La3Co3Bi (space group P63/m)
functional: r2SCAN
average DOS within approximately ±0.4 eV of the Fermi level: 0.952 states/eV per atom
DOS spin polarization near EF: -46.17 %
largest on-site spin moment: 1.669 μ_B

Pd5Au(100) slab (space group C2/m), 6.8 Å thick film
functional: PBEsol
specific surface energy: 1.60 J/m²

Mg3Y2Si3N8 (space group Pm), neutral N vacancy (site 1 of 6), 32-atom cell, from the pure elements
functional: HSE06
remark: doubtful: it includes the strain energy of another functional's geometry
formation energy: 2.90 eV

TiHf2NbC4 (space group P2/m), neutral Hf-on-Nb antisite, 32-atom cell, from the pure elements
functional: HSE06
remark: doubtful: it includes the strain energy of another functional's geometry
formation energy: -0.50 eV

Hf3Se2 (space group I4/mmm)
functional: optB88-vdW
average DOS within approximately ±0.2 eV of the Fermi level: 0.328 states/eV per atom

In7P3As4 (space group R3m), V_In⁰ center (site 2 of 7), relative to the pure elements, supercell of 42 atoms
functional: MACE-MPA-0 (machine-learned potential)
formation energy: 2.54 eV

K6Na6Bi3Sb (space group Cm)
functional: HSE06
theoretical band gap: 0.52 eV

InGaB2N4 (space group I-42m)
functional: HSE06
theoretical largest energy gap near the Fermi level: 3.369 eV
theoretical E_LUMO − E_HOMO: 3.369 eV

Y2Pd3ZnSi4 (space group P-4m2), Ni substituting for Pd (5-fold site), 1 in 12
functional: r2SCAN
average DOS within approximately ±0.4 eV of the Fermi level: 0.311 states/eV per atom

MnCu3N (space group Pm-3m)
functional: LDA
magnetic moment per atom: 0.76 μ_B/atom

MgO(11-20) slab (space group P6_3mc), 4.9 Å thick film
functional: TM
ionization potential: 5.33 eV
expt.: MgO (Fm-3m): ionisation energy 6.7 eV (MIES)

LiSbS(100) slab (space group P2_1/m), 8.8 Å thick film
functional: LDA
conduction band minimum below the vacuum level: 4.22 eV

GaAlN2 (space group Cm)
functional: SevenNet-l3i5 (machine-learned potential)
formation energy from the elements: -0.98 eV per atom

TaNbMoMn(110) slab (space group F-43m), 6.6 Å thick film
functional: PBEsol
specific surface energy: 3.02 J/m²

Ti3VFe4(110) slab (space group P4/mmm), 4.1 Å thick film
functional: MACE-MPA-0 (machine-learned potential)
specific surface energy: 2.24 J/m²

Ta2W2S7Te (space group P3m1), neutral S vacancy (site 5 of 7), 36-atom cell, from the pure elements
functional: rVV10
formation energy: 2.95 eV

ZrSn3S8 (space group P3m1), P_S center (site 4 of 8), substitution level 1/24
functional: rVV10
total spin moment per cell: 1 μ_B
largest on-site spin moment: 0.394 μ_B

Hf2Nb3C5 (space group C2/m)
functional: SOGGA
average DOS within approximately ±0.4 eV of the Fermi level: 0.298 states/eV per atom

SnZnTe2 (space group P6_3mc), ultrathin sheet, 2 monolayers
functional: r²SCAN+D3(BJ)
average nearest-neighbor distance: 2.705 Å
thickness between the outermost atoms: 13.53 Å
average layer spacing d_avg: 8.493 Å

Mg8Bi (space group I4/mmm)
functional: MS-PBEl
remark: doubtful: it includes the strain energy of another functional's geometry
formation energy from the elements: -0.05 eV per atom

VIr3(0001) slab (space group P6_3/mmc), 8.6 Å thick film
functional: PET-OMat-S (machine-learned potential)
specific surface energy: 2.43 J/m²

SmRu2Ge2 (space group I4/mmm)
functional: HSE06
theoretical band gap: 0.00 eV

TiIrCo4 (space group F-43m), Cu_Co center, substitution level 1/16
functional: rMS-RPBEl
remark: doubtful
average DOS within approximately ±0.4 eV of the Fermi level: 0.997 states/eV per atom
DOS spin polarization near EF: -49.17 %
total spin moment per cell: 23.36 μ_B
largest on-site spin moment: 1.699 μ_B

RbAuBr4(001) slab (space group P2_1/c), 17.5 Å thick film
functional: r2SCAN
specific surface energy: 0.09 J/m²